Q: What does HSE06 ΔSCF on r2SCAN+rVV10 geometries give for an F atom (bonded to Ta, and to Si of the surface) of intact adsorbed TaF5 on clean Si(100)-p(2×2) with buckled dimers (coverage 0.85 per nm²) (remark: not checked against measurements; partly dissociated, with a bond stretched by over 18%)?
A: The F 1s chemical shift referenced to gas-phase TaF5, mean of 5 F bonded to Ta is -1.94 eV.

Q: What does RPBE ΔSCF on r2SCAN+rVV10 geometries give for an F atom (in C4F2; bonded to C; F-C 1.38 Å) of reacted hexafluorobutadiene (split into 4 × F (on Ta) and C4F2 (on Ta)) on bare Ta(110) (coverage 0.81 per nm²) (remark: not checked against measurements; other products may be lower)?
A: The ΔEB(F 1s) + Φ(adsorbate-free surface), relative to gaseous C4F6 F bonded to C at 1.31 Å is -4.65 eV.

Q: What does CCSD(T) with a fixed core hole on r2SCAN+rVV10 geometries give for an F atom (bonded to Si; one of 4 alike) of gaseous silicon tetrafluoride (SiF4) (isolated molecule)?
A: The F 1s binding energy shift relative to F bonded to H in gas-phase HF is 0.33 eV.

Q: What does r2SCAN ΔSCF on r2SCAN+rVV10 geometries give for an F atom (bonded to 3 Zn of the surface) of the adsorbed product of the step WF5* → WF4* + F* (earlier: WF6 dissociates at its bond to F) on unfunctionalized (10-10) face of ZnO in the wurtzite structure (coverage 0.75 per nm²) (remark: not checked against measurements; the product may have lower forms)?
A: The F 1s binding energy shift relative to F bonded to W in gas-phase WF6 is -3.17 eV, the ΔBE_initial(F 1s) vs. F bonded to W in WF6(g) is -1.67 eV and the final-state term of ΔBE(F 1s) vs. gas-phase WF6 (reference F bonded to W) is -1.50 eV.

Q: What does r2SCAN ΔSCF give for F on O's site next to Hf on Y's site in cubic Y2O3 [Ia-3] (charge 0, on the Y site with 6 O at 2.25 to 2.33 Å, atom: F with 4 Y at 2.28 to 2.44 Å and 5 O at 2.56 to 2.66 Å, part of the defect) (remark: such values missed their lab check, which had only other elements)?
A: The F 1s core-level binding energy shift relative to substitutional F on the O site in charge state +1 is -1.64 eV, the initial-state contribution to the F 1s core-level shift relative to substitutional F on the O site in charge state +1 is -1.47 eV and the final-state screening term in ΔEB(F 1s) relative to F_O(q = +1) is -0.17 eV.

Task: estimate the HSE06 ΔSCF on r2SCAN+rVV10 geometries result for an F atom (bonded to C, and to Si of the surface) of intact adsorbed hexafluorobutadiene on bare β-Si3N4(0001) (coverage 0.67 per nm²) (remark: not checked against measurements; the surface is metastable, as it has a lower form; at best metastable, as a reacted form is lower; less sure, as electrons probably drifted into a level that the hole pulls down).
Answer: ΔBE(F 1s) vs. F bonded to C at 1.35 Å in C4F6(g) 1.68 eV

Q: What does r2SCAN ΔSCF on r2SCAN+rVV10 geometries give for an F atom (bonded to C; F-C 1.36 Å; one of 4 alike) of intact adsorbed hexafluorobutadiene on bare Cu(111) (coverage 1.14 per nm²) (remark: not checked against measurements)?
A: The ΔEB(F 1s) + Φ(adsorbate-free surface), relative to gaseous C4F6 F bonded to C at 1.31 Å is -4.12 eV, the initial-state part of the F 1s shift (relative to F bonded to C in gaseous C4F6, F-C 1.31 Å, after adding the adsorbate-free surface's work function) is -1.51 eV and the final-state (screening) part of the F 1s shift (relative to F bonded to C in gaseous C4F6, F-C 1.31 Å, after adding the adsorbate-free surface's work function) is -2.61 eV.

Task: estimate the PBEsol ΔSCF on r2SCAN+rVV10 geometries result for an F atom (bonded to Ta of the surface) of reacted CF3 (split into CF2 (on Ta) and F (on Ta)) on clean, distorted cubic TaN(100) surface (coverage 0.65 per nm²) (remark: not checked against measurements; the thin slab distorts; the surface is metastable, as it has a lower form; the slab is probably too thin, so it may be 0.4 eV off; other products may be lower).
Answer: ΔBE(F 1s) vs. F bonded to H in HF(g) (adsorbate-free surface work function Φ added) -6.59 eV

Task: estimate the r2SCAN ΔSCF on r2SCAN+rVV10 geometries result for an F atom (in C5HF6O2; bonded to C, and to Hf of the surface) of reacted hexafluoroacetylacetone (enol) (split into C5HF6O2 (on Hf and O) and H (on O)) on bare monoclinic-phase HfO2 (001) substrate (coverage 0.95 per nm²) (remark: not checked against measurements; the surface is metastable, as it has a lower form; other products may be lower).
Answer: core-level F 1s binding-energy shift (relative to F bonded to C in gaseous Hhfac, F-C 1.35 Å) -1.21 eV, initial-state part of the F 1s shift (relative to F bonded to C in gaseous Hhfac, F-C 1.35 Å) 0.54 eV and final-state (screening) part of the F 1s shift (relative to F bonded to C in gaseous Hhfac, F-C 1.35 Å) -1.75 eV

Q: What does r2SCAN ΔSCF on r2SCAN+rVV10 geometries give for an F atom (in ClF, which has no bond to the surface; bonded to Cl) of reacted ClF3 (split into ClF2 (on La) and F (on La)) on hydroxylated hexagonal La2O3(0001) surface at a coverage of 10.0 OH nm⁻² (coverage 0.83 per nm²) (remark: not checked against measurements; one of several forms of this termination; the surface is metastable, as it has a lower form; other products may be lower; a little less sure, as it converged slowly)?
A: The F 1s chemical shift referenced to gas-phase ClF3, mean of 3 F bonded to Cl is -4.54 eV and the final-state part of the F 1s XPS binding-energy shift relative to F bonded to Cl in isolated ClF3, mean over 3 such atoms is -1.68 eV.

Q: What does PBEsol ΔSCF on r2SCAN geometries give for the F-vacancy pair (FO–VZr) in zircon (ZrSiO4) (charge -1, atom: F with 1 Si at 1.62 Å and 1 Zr at 2.45 Å, part of the defect) (remark: such values missed their lab check, which had only other elements)?
A: The F 1s core-level binding energy shift relative to substitutional F on the O site in charge state +1 is -1.59 eV.

Task: estimate the PBEsol ΔSCF on r2SCAN geometries result for the F-In pair (FN–InGa) in wurtzite gallium nitride (charge 0, atom: F with 3 Ga at 1.93 to 2.27 Å and 1 N at 2.50 Å, part of the defect) (remark: such values missed their lab check, which had only other elements).
Answer: F 1s core-level binding energy shift relative to substitutional F on the N site in charge state +2 -1.82 eV

Q: What does r2SCAN ΔSCF on r2SCAN+rVV10 geometries give for an F atom (bonded to Si of the surface) of reacted SiF4 (split into F3Si (on Ge) and F (on Si)) on clean p(2×2)-reconstructed Si0.5Ge0.5(100) surface with asymmetric dimers (coverage 0.82 per nm²) (remark: not checked against measurements; one random arrangement of the alloy; other products may be lower)?
A: The F 1s binding energy shift relative to F bonded to Si in gas-phase SiF4 is -4.17 eV, the ΔBE_initial(F 1s) vs. F bonded to Si in SiF4(g) is -1.03 eV and the final-state term of ΔBE(F 1s) vs. gas-phase SiF4 (reference F bonded to Si) is -3.14 eV.

Task: estimate the r2SCAN ΔSCF result for the F-F pair (FO–FO) in cubic scandium oxide (charge -2, atom: F with 3 Sc at 2.04 to 2.19 Å, 1 F at 2.38 Å and 2 O at 2.59 to 2.64 Å, part of the defect) (remark: such values missed their lab check, which had only other elements).
Answer: F 1s core-level binding energy shift relative to substitutional F on the O site in charge state +1 -1.36 eV, initial-state contribution to the F 1s core-level shift relative to substitutional F on the O site in charge state +1 -1.32 eV and final-state screening term in ΔEB(F 1s) relative to F_O(q = +1) -0.04 eV

Task: estimate the PBEsol ΔSCF on r2SCAN geometries result for the F-Y pair (FO–YGe) in α-quartz germanium dioxide (charge -2, atom: F with 1 Ge at 1.97 Å, 1 Y at 2.23 Å and 3 O at 2.44 to 2.51 Å, part of the defect) (remark: such values missed their lab check, which had only other elements).
Answer: F 1s core-level binding energy shift relative to substitutional F on the O site in charge state +1 -4.53 eV

Task: estimate the HSE06 ΔSCF on r2SCAN geometries result for the F-N pair (FO–NO) in romarchite (tin monoxide) (charge 0, atom: F with 4 Sn at 2.30 to 2.44 Å, 3 O at 2.57 to 2.64 Å and 1 N at 2.75 Å, part of the defect) (remark: such values missed their lab check, which had only other elements).
Answer: F 1s core-level binding energy shift relative to substitutional F on the O site in charge state +1 -0.24 eV

Task: estimate the PBEsol ΔSCF on r2SCAN+rVV10 geometries result for an F atom (bonded to Ti of the surface) of reacted SiF4 (split into F3Si (on O and Ti) and F (on Ti)) on clean (101) face of TiO2 in the anatase structure (coverage 0.86 per nm²) (remark: not checked against measurements; other products may be lower).
Answer: F 1s binding energy shift relative to F bonded to Si in gas-phase SiF4 -5.18 eV

Task: estimate the r2SCAN ΔSCF on r2SCAN+rVV10 geometries result for an F atom (in a molecule with no bond to the surface; bonded to C; one of 6 alike) of intact adsorbed hexafluoroacetylacetone (enol) on hydroxylated α-Al2O3 (0001) facet with bridge-bonded OH at a surface concentration of 15.3/nm² (coverage 0.73 per nm²) (remark: not checked against measurements; at best metastable, as a reacted form is lower; less sure, as electrons probably drifted into a level that the hole pulls down).
Answer: F 1s chemical shift relative to F bonded to C in gas-phase Hhfac, mean over 6 alike atoms -0.99 eV and final-state (screening) part of the F 1s shift (relative to F bonded to C in gaseous Hhfac, a mean over 6 such atoms) -0.82 eV

Q: What does HSE06 ΔSCF on r2SCAN+rVV10 geometries give for an F atom (bonded to Ge of the surface; 0.7 Å above the adsorbate-free surface's top heavy atom) of reacted ClF3 (split into ClF (on H) and 2 × F (on Ge)) on Ge(100)-(2×1):H with H–Ge–Ge–H dimers (coverage 0.78 per nm²) (remark: not checked against measurements; other products may be lower)?
A: The F 1s chemical shift referenced to gas-phase ClF3, mean of 3 F bonded to Cl is -4.10 eV.

Task: estimate the PBEsol ΔSCF on r2SCAN geometries result for F on O's site next to Mg on Ti's site in tetragonal SrTiO3 [I4/mcm] (charge -1, on the O site with 2 Ti at 1.96 Å and 4 Sr at 2.76 Å, atom: F with 1 Mg at 2.00 Å, 1 Ti at 2.12 Å and 4 Sr at 2.60 to 2.95 Å, part of the defect) (remark: such values missed their lab check, which had only other elements).
Answer: F 1s core-level binding energy shift relative to substitutional F on the O site in charge state +1 -0.02 eV

Q: What does r2SCAN ΔSCF on r2SCAN+rVV10 geometries give for an F atom (in C5HF6O2; bonded to C; one of 6 alike) of reacted hexafluoroacetylacetone (enol) (split into C5HF6O2 (on In) and H (on O)) on OH-terminated bixbyite In2O3(111) with a bridging OH density of 3.4 nm⁻² (coverage 0.56 per nm²) (remark: not checked against measurements; other products may be lower)?
A: The F 1s chemical shift relative to F bonded to C in gas-phase Hhfac, mean over 6 alike atoms is -1.94 eV, the initial-state part of the F 1s shift (relative to F bonded to C in gaseous Hhfac, a mean over 6 such atoms) is -0.79 eV and the final-state (screening) part of the F 1s shift (relative to F bonded to C in gaseous Hhfac, a mean over 6 such atoms) is -1.15 eV.

Task: estimate the PBEsol ΔSCF on r2SCAN+rVV10 geometries result for an F atom (in F5W; bonded to W, and to Al of the surface; one of 3 alike) of the adsorbed product of the step WF6 → WF5* + F* on adsorbate-free Al(111) (coverage 0.91 per nm²) (remark: not checked against measurements; the product may have lower forms).
Answer: ΔBE(F 1s) vs. F bonded to W in WF6(g) (adsorbate-free surface work function Φ added) -3.78 eV

Task: estimate the PBEsol ΔSCF on r2SCAN+rVV10 geometries result for an F atom (bonded to 3 Co of the surface) of reacted CF2 (split into CF (on Co) and F (on Co)) on adsorbate-free Co(0001) (coverage 1.19 per nm²) (remark: not checked against measurements; other products may be lower).
Answer: ΔBE(F 1s) vs. F bonded to C in CF2(g) (adsorbate-free surface work function Φ added) -6.59 eV

Task: estimate the r2SCAN ΔSCF on r2SCAN+rVV10 geometries result for an F atom (in CHF2; bonded to C; one of 2 alike) of reacted CF2 (turned into CHF2 (with H from the slab, on O)) on 4H-SiC(0001) with a monolayer of OH (one on each top Si site) (coverage 1.02 per nm²) (remark: not checked against measurements; an idealized termination; other products may be lower).
Answer: F 1s binding energy shift relative to F bonded to C in gas-phase CF2 -3.62 eV, ΔBE_initial(F 1s) vs. F bonded to C in CF2(g) -2.00 eV and final-state term of ΔBE(F 1s) vs. gas-phase CF2 (reference F bonded to C) -1.62 eV